DFT results

| Compound | Space group | Case | Functional | Remark | Result |
|---|---|---|---|---|---|
| LaRhAl4Si2 | P4/mmm | Sn substituting for Al, 1 in 16 | SOGGA11 | - | N(E) within ~0.4 eV of E_F 0.311 states/eV per atom |
| BaPb3Ca4Te8 | I4/mmm | - | HSE06 | - | mixing enthalpy with respect to P4/mmm BaCaTe2 and P4/mmm PbCaTe2 6.276 meV per atom |
| Sc2AlSi2 | Immm, #71 | neutral Al-site vacancy (V_Al), 40 atoms per supercell, pure elements as reference | r2SCAN | - | defect formation energy 1.72 eV |
| ZrMnZn4 | F-43m, #216 | neutral Mn-site vacancy (V_Mn), supercell of 24 atoms | HSE12 | - | N(E) within ~0.4 eV of E_F 0.397 states/eV per atom; near-E_F spin polarization -21.06 %; highest spin moment of any atom 4.181 Bohr magnetons |
| In5AsSb4 | Imm2, #44 | (010) surface plane, 11.4 Å slab | r2SCAN | - | average nearest-neighbour interatomic distance 2.755 angstrom; film thickness measured between the outermost atomic centers 9.604 angstrom; shortest nearest-neighbor distance 2.686 angstrom |
| LaNiCuSi2 | P4/nmm, #129 | (100) surface plane, 4.1 Å slab | LDA | - | work function 3.08 eV |
| Hf5NbRh4 | P4/mmm, #123 | - | MACE-MPA-0 (machine-learned potential) | - | formation enthalpy -0.72 eV per atom |
| Ba2Pt3 | C2/c, #15 | neutral Pt-site vacancy (V_Pt) (site 1 of 2), supercell of 30 atoms | PBEsol | - | N(E) within ~0.4 eV of E_F 0.373 states/eV per atom |
| CaTiGeO5 | C2/c, #15 | substitutional Cl impurity at the O site (Cl_O) (next to 1 Ge), 1/20 substitution | r2SCAN | - | lattice parameter a 6.681 angstrom; length of lattice vector b 9.050 angstrom; c-axis length 7.198 angstrom; mean nearest-neighbor distance d_NN of the dopant site 2.173 angstrom; change in cell volume per atom 3.253 % |
| In2Al5P4Sb3 | Cm | neutral P vacancy (site 2 of 4), 70-atom cell, from the pure elements | LDA | doubtful: it includes the strain energy of another functional's geometry | defect formation energy 3.57 eV |
| TiV5S6 | P-31m, #162 | - | vdW-DF2 | - | formation enthalpy -0.91 eV per atom |
| CoNi3Cu2 | Pmn2_1, #31 | (100) surface plane, 3.7 Å slab | HSE06 | - | calculated energy band gap 0.00 eV |
| MgZn5Se4Te2 | P31m | As substituting for Se (site 1 of 2), 1 in 12 | r2SCAN | - | lattice parameter a 7.152 angstrom; c-axis length 6.835 angstrom; average distance from the dopant site to its 4 nearest neighbors 2.430 angstrom; change in cell volume per atom -0.125 % |
| BaIn4Bi2 | P4_2/mnm, #136 | (001) surface plane, 8.0 Å slab | v2-sregTM | - | N(E) within ~0.2 eV of E_F 0.392 states/eV per atom |
| SrSnTeO6 | P312, #149 | (11-20) surface plane, 5.3 Å slab | SCAN+rVV10 | - | electron affinity (EA) 3.97 eV |
| Cu3Al | P6_3/mmc, #194 | neutral interstitial H atom (H_i), Al-rich environment, 24 atoms per supercell | PET-OMAD-S (machine-learned potential) | - | defect formation energy 0.25 eV |
| YScRh2Te2 | P-4m2, #115 | - | r2SCAN | - | calculated energy band gap 0.69 eV |
| V2MoGe6 | C222, #21 | (001) surface plane, 19.7 Å slab | MACE-MPA-0 (machine-learned potential) | - | E_surf 1.02 J m-2 |
| Sc4Ga3Si | Pmm2, #25 | - | PBEsol | - | N(E) within ~0.4 eV of E_F 0.734 states/eV per atom |
| FePb2C6N6 | P-3, #147 | two-dimensional structure, 2L | LDA | - | calculated direct gap E_g,dir 3.364 eV |
| Ga6AlSb7 | Cm, #8 | neutral Sb-site vacancy (V_Sb) (site 2 of 7), supercell of 42 atoms | PBEsol | - | average outward relaxation of the first-neighbor shell around the defect -0.536 angstrom; displacement d_max of the most displaced host atom 0.818 angstrom |
| BaMgLa2O5 | Immm | neutral Ba vacancy, 45-atom cell | r²SCAN+D3(BJ)-ATM | - | total magnetization of the cell 2 Bohr magnetons; highest spin moment of any atom 0.127 Bohr magnetons |
| BaMg2Bi2 | I4/mmm | - | PBEsol | - | elastic constant C44 10.36 GPa; isotropic Poisson ratio (VRH) 0.303; polycrystalline longitudinal sound velocity 2.942 km s⁻¹; transverse wave speed c_T in a polycrystalline solid 1.565 km s⁻¹; Debye temperature Θ_D from the average sound velocity 164.9 K |
| In4AlAsSb4 | P1, #1 | substitutional Cd impurity at the In site (Cd_In) (site 2 of 4), 1/12 substitution | optB88-vdW | - | calculated occupied-unoccupied gap 0.000 eV |
| RuCo2Ni | Pmm2, #25 | - | PBEsol | - | N(E) within ~0.4 eV of E_F 1.254 states/eV per atom; near-E_F spin polarization -10.32 %; highest spin moment of any atom 1.626 Bohr magnetons |
| Pb3Sn2S3Se2 | Cm | - | WC | doubtful: the cell's symmetry or starting geometry may have kept it from a lower structure | calculated occupied-unoccupied gap 0.019 eV |
| SnGeSTe | Pm, #6 | two-dimensional structure, layer count 1 | LDA | doubtful | electron affinity (EA) 4.34 eV |
| Ca8PN4 | F-43m | (001) surface, 5.2 Å film | r2SCAN | doubtful | work function 2.30 eV |
| Nb3Ru | Cmcm, #63 | - | optB86b-vdW | - | calculated energy band gap 0.00 eV |
| Hf2TiNbN4 | I-4m2, #119 | - | PBEsol | - | N(E) within ~0.4 eV of E_F 0.416 states/eV per atom |
| Cd3HgS4 | Pmn2_1, #31 | - | HSE06 | - | lattice parameter a 8.357 angstrom; length of lattice vector b 7.236 angstrom; c-axis length 6.798 angstrom; mass density 5.381 g/cc; average nearest-neighbour interatomic distance 2.551 angstrom; shortest nearest-neighbor distance 2.547 angstrom |
| In2MnNiO6 | P2_1/c, #14 | (010) surface plane, 8.0 Å slab | HSE06 | - | electron affinity (EA) 4.67 eV |